First-principles data

Crystal; Space group; Theory; Result
ScMnGa; P4/nmm; GGA-PBEsol; "C44 46.32 GPa; polycrystalline Poisson's ratio ν (Hill average) 0.329"
LiNbO3-type zinc metatitanate; -; rigid-ion Morse (force field); "C44 95.38 GPa; polycrystalline Poisson's ratio ν (Hill average) 0.279; polycrystalline longitudinal sound velocity 8.051 km s⁻¹; polycrystalline transverse sound velocity 4.461 km s⁻¹; θD from the mean sound velocity 684.1 K"
BaTa7O9; P4/mmm; MACE-MPA-0 (machine-learned potential); "C44 85.51 GPa; polycrystalline Poisson's ratio ν (Hill average) 0.311; polycrystalline longitudinal sound velocity 5.223 km s⁻¹; polycrystalline transverse sound velocity 2.735 km s⁻¹; θD from the mean sound velocity 385.2 K"
ZrPd₃; Pm3̄m; rev-vdW-DF2; "C44 100.7 GPa; polycrystalline Poisson's ratio ν (Hill average) 0.301; polycrystalline longitudinal sound velocity 5.304 km s⁻¹; polycrystalline transverse sound velocity 2.831 km s⁻¹; θD from the mean sound velocity 373.1 K"
GaB₃N₃As; P3m1; GFN1-xTB (tight binding); "C44 103.2 GPa; polycrystalline Poisson's ratio ν (Hill average) 0.269; Vickers hardness (empirical model) 15.24 GPa; polycrystalline longitudinal sound velocity 8.130 km s⁻¹; polycrystalline transverse sound velocity 4.571 km s⁻¹; θD from the mean sound velocity 717.1 K"
HgZn₂S₂Se; P3m1; LDA; "C44 22.13 GPa; polycrystalline Poisson's ratio ν (Hill average) 0.343; polycrystalline longitudinal sound velocity 4.156 km s⁻¹; polycrystalline transverse sound velocity 2.031 km s⁻¹; θD from the mean sound velocity 244.2 K"
Cr₄Zn₂CAs; P3̄m1; PET-OMat-S (machine-learned potential); "C44 79.62 GPa; polycrystalline Poisson's ratio ν (Hill average) 0.340; polycrystalline longitudinal sound velocity 6.057 km s⁻¹; polycrystalline transverse sound velocity 2.982 km s⁻¹; θD from the mean sound velocity 431.8 K"
PtNi2Cu2Al5; P4mm; PET-OMat-S (machine-learned potential); "C44 86.54 GPa; polycrystalline Poisson's ratio ν (Hill average) 0.384; polycrystalline longitudinal sound velocity 5.096 km s⁻¹; polycrystalline transverse sound velocity 2.211 km s⁻¹; θD from the mean sound velocity 315.8 K"